Simulation summary

HgSbTeI (Cm), (010) surface, 6.4 Å film; DFT-r2SCAN; surface energy γ: 0.36 J/m^2
Nb3WMo2 (Imma, no. 74), (001) surface, 13.6 Å slab; DFT-HSE06; workfunction: 4.67 eV
ScPS4 (P-1), sheet, 1 layer; HISS; EA: 4.10 eV
Nb2MnSi2 (P4/mbm, no. 127), Sb-for-Si substitution (Sb(Si)), 1-in-12 replacement; DFT-HSE06 (remark: not the ground state); electronic density of states near the Fermi level (within about 0.4 eV): 0.336 states/eV per atom; near-EF spin polarization: 51.40 %; total spin moment ms of the cell: 20.07 μB; maximum atom-resolved spin moment: 3.968 μB
Fe4NiPt5Cu2 (I4/mmm, no. 139); SevenNet-0 (machine-learned potential); bulk modulus B: 188 GPa
Ti2NbMo3 (C2), Hf substituting for Mo (next to 6 Mo, 4 Nb and 4 Ti), 1 in 12; r2SCAN+rVV10; substitution energy: 0.69 eV
IrCuAl2 (Cmme, no. 67), Ga-for-Al substitution (Ga(Al)) (14-fold site), 1-in-24 replacement; DFT-HSE06; substitution energy: 0.72 eV
AlGa3Ti2O10 (Cm); DFT-PBEsol; average volume per atom: 10.9 Å³/atom
CuPt-type PdAg; DFT-r2SCAN; lattice parameter along the a axis: 2.831 Å; unit cell dimension c: 13.78 Å
Mn4LiCo7Si4 (Amm2, no. 38), middle impurity pair; DFT-HSE06 (remark: doubtful: it includes the strain energy of another functional's geometry); pair interaction energy E_int (negative values indicate attraction): 0.266 eV
BaSrMg12Zn8 (P-6m2); DFT-HSE06; computed band gap Eg: 0.00 eV
LaFeCN (P4/nmm), Ga substituting for Fe, 1 in 8; DFT-r2SCAN (remark: doubtful: the cells may be in different spin or electronic states, so their differences needn't come from the stated change); substitution energy: -0.53 eV
Hf2NiZnN (P4/nmm, no. 129), (100) surface, 6.8 Å slab; PBEsol+DMFT; largest screened d-shell local moment in the paramagnetic phase: 0.084 μB; maximum instantaneous local moment of a d shell: 1.025 μB; quasi-particle mass in units of the bare band mass: 1.088
chalcopyrite CdGeAs2, Fe-for-Cd substitution (Fe(Cd)), 1-in-8 replacement; DFT-PBEsol (remark: doubtful: the moment doesn't fit the electron count, so bands are partly filled on this k-mesh); computed gap between the highest occupied and lowest unoccupied levels: 0.000 eV
Sc6WSb2 (P-62m, no. 189), (10-10) surface, 6.5 Å slab; r2SCAN+SOC; computed band gap Eg: 0.00 eV
GaAl3P2Sb2 (Cm, no. 8), (010) surface, 6.2 Å slab; DFT-PBEsol; EA: 5.07 eV
HfZrCS (R3m, no. 160), neutral S interstitial (S(i)), supercell size: 28 atoms, reference: pure elements; r2SCAN+SOC (remark: doubtful: it includes the strain energy of another functional's geometry); ΔEf: 5.82 eV
HfPtPd2 (P4/mmm, no. 123); DFT-r2SCAN; lattice parameter along the a axis: 3.970 Å; unit cell dimension c: 4.029 Å
Zn3Al2Sn3N8 (P-4, no. 81), neutral Sn vacancy defect (Vac(Sn)) (site 2 of 2), cell size N_atoms = 32; DFT-r2SCAN; average outward relaxation of the first-neighbor shell around the defect: 0.181 Å; largest displacement of a host atom: 0.196 Å
MgMoO4 (P4/nbm, no. 125); SCAN+rVV10; E_form: -2.49 eV atom⁻¹ [experiment: MgMoO4 (C2/m): formation enthalpy = -329.9 kcal/mol (298 K)]
Sc5Ir4In (P4/mmm, no. 123), (101) surface, 9.2 Å slab; WC; workfunction: 3.57 eV
Sr2Ca2In2N (I41/amd, no. 141), (110) surface, 9.1 Å slab; DFT-PBEsol; electronic density of states near the Fermi level (within about 0.2 eV): 0.441 states/eV per atom
Pd3Ge4 (R-3m, no. 166), (11-20) surface, 9.8 Å slab; DFT-r2SCAN; workfunction: 4.68 eV
Ti3Co2Al3 (P-62m, no. 189), (10-10) surface, 17.4 Å slab; vdW-DF-cx; computed band gap Eg: 0.00 eV
PtNi3Al4 (I4/mmm, no. 139), (100) surface, 10.3 Å slab; DFT-PBEsol; electronic density of states near the Fermi level (within about 0.2 eV): 0.506 states/eV per atom
Hf4Se7S (Pm); r2SCAN+D3(BJ) (remark: doubtful); effective mass of electrons: 0.46 m_e
ordered Cd0.5Zn0.5S (I-4m2, no. 119), In-for-Zn substitution (In(Zn)), 1-in-8 replacement; MACE-MPA-0 (machine-learned potential); substitution energy: 0.68 eV
TiPtO4 (I41md), (110) surface, 13.8 Å film; DFT-HSE06; computed band gap Eg: 1.88 eV
TiCo2Se3 (P21/m, no. 11), two-dimensional crystal, 2 ML; DFT-HSE06 (remark: doubtful); EA: 4.59 eV
Ba2BiSbO6 (C2/m), (010) surface, 9.0 Å film; r2SCAN+D4; EA: 3.67 eV
Mn8Al7As (Fd-3m, no. 227), widely separated impurity pair; DFT-HSE06; electronic density of states near the Fermi level (within about 0.4 eV): 0.384 states/eV per atom; near-EF spin polarization: -50.27 %; total spin moment ms of the cell: 57.66 μB; maximum atom-resolved spin moment: 3.858 μB
CoAlGe (P4/nmm); DFT-r2SCAN; net spin moment: 0.20 μ_B/atom